First-principles data

With DFT-PBEsol, we obtain for a Ge-for-Sb substitution (9-fold site) in calcium cobalt antimonide CaCo$_{6}$Sb$_{4}$ in P$\bar{6}$m2 (site fraction 1/12) an electronic density of states near the Fermi level (within about 0.4 eV) of 0.827 states/eV per atom and a spin polarisation near the Fermi level of -5.10 %.